Cu substituting for Ni at the coincidence interface of NiAl(110) with Ta-terminated WC-type TaN(0001), most stable site, one solute atom per 1.51 nm², matched at 13:20 surface cells, rotated by 16.1°, TaN strained by 1.5% and -0.6%
functional: r²SCAN
remark: an idealized interface, with no sites tried inside the TaN
d_min(Cu-Al) at the Cu solute: 2.48 Å
d_min(Cu-Ni) at the Cu solute: 2.50 Å
d_min(Cu-Ta) at the Cu solute: 2.74 Å
μ_Hirshfeld(Cu solute): 0.00 μB
volume of the Voronoi polyhedron around the Cu solute: 13.3 Å³